Mg3Te2Se (Cc, monoclinic)
functional: r2SCAN+rVV10
net magnetic moment: 0.00 μB/atom